Calculated properties

CsRbCaI4 (I4mm) | PET-MAD-S 1.6 (machine-learned potential) | formation energy: -1.94 eV/atom
GaB2P3 (P3m1), at 8 GPa | r2SCAN (remark: without LO-TO splitting) | highest zone-center phonon: 805 cm-1
Sc3TiN4 (Cmmm) | WC | density of states within about 0.2 eV of the Fermi level: 0.181 states/eV per atom
Pt3Au2 (R-3m), +3% shear strain between [11-20] and [0001] | LDA | density of states within about 0.2 eV of the Fermi level: 1.012 states/eV per atom
Ag1 Cu3 Mg1 Sn1 (R3m, rhombohedral) | r²SCAN-L | formation energy: -0.02 eV/atom
In1 Lu1 Zn2 (Fm-3m, cubic) | r²SCAN+SOC | formation energy: -0.25 eV/atom
Hf1 Mg2 Zn6 (P6/mmm, hexagonal) | r2SCAN | volume: 16.4 Å³/atom
Ac1 H6 Rh1 (R-3m, rhombohedral), -1% biaxial strain parallel to (0001) | r2SCAN | lowest optical phonon at the zone centre (negative if imaginary): 85.93 cm⁻¹
Al2 N1 P1 (P3m1, trigonal), external pressure of 3 GPa | mBEEF | volume: 14.5 Å³/atom
Al4 Ga1 N2 P3 (I-4m2, tetragonal), -0.8% biaxial strain parallel to (001) | SG4 | volume: 15.5 Å³/atom
Ga1 N1 V1 Zr2 (Cmc2_1, orthorhombic) | PBEsol+DMFT | largest lasting moment of a d shell in the paramagnet: 0.467 μB | largest instantaneous moment of a d shell: 1.952 μB | mass enhancement of the quasiparticles: 1.371
As1 Ba1 Ru1 (P4/nmm, tetragonal), -1% biaxial strain parallel to (001) | PBEsol+DMFT | largest lasting moment of a d shell in the paramagnet: 0.084 μB | largest instantaneous moment of a d shell: 1.451 μB | mass enhancement of the quasiparticles: 1.068
Ca1 Ge4 Ir4 Sr1 (Cmmm, orthorhombic) | r²SCAN+SOC | formation energy: -0.70 eV/atom
ordered WS1.75Se0.25 (Cm, monoclinic) | r²SCAN+D3(BJ) | lattice constant a: 25.63 Å | lattice constant b: 3.183 Å | lattice constant c: 5.510 Å | density: 7.856 g/cm³ | mean distance to the nearest neighbour: 2.413 Å | β of the conventional cell: 102.4 °
Ag2 Ga1 Se4 Y1 (I-4, tetragonal) | PET-MAD-S 1.6 (machine-learned potential) | volume: 27.5 Å³/atom
Al2 N3 Sc1 (I-4m2, tetragonal), +2% uniaxial deformation along [001], cell otherwise fixed | r2SCAN | computed band gap: 2.86 eV